MACE-MPA-0 (machine-learned potential) predicts that a two-dimensional (2D) nanosheet of ReS5SeW2 has an E_f of -0.64 eV per atom.